Bi1 Cs3 O6 Sb2 (P3̄m1, No. 164); DFT-r2SCAN; DOS effective mass md* of the conduction band: 0.70 mₑ; CB effective density of states at room temperature: 1.5e+19 cm^-3; E_CB2 − E_CB1: 0.00 eV; hole effective mass: 0.40 mₑ; effective hole mass for density of states calculations: 0.38 mₑ; Nv at room temperature: 5.9e+18 cm^-3